Computed values

| compound | case | functional | nearest Mo neighbour distance from the B solute [Å] | net atomic charge of the B solute (Bader) [e] | Voronoi atomic volume of segregated B [Å³] |
|---|---|---|---|---|---|
| B at the Σ11 (332) symmetric tilt grain boundary about [1-10] in bcc Mo | most stable site, one solute atom per 0.93 nm² | r2SCAN | 2.14 | -0.91 | 11.9 |